| formula | symmetry | theory | me* (∥ ab) [mₑ] | electron effective mass me* along the c direction [mₑ] |
|---|---|---|---|---|
| AgIn3Te4 | P-4m2 | r2SCAN+rVV10 | 0.23 | 0.20 |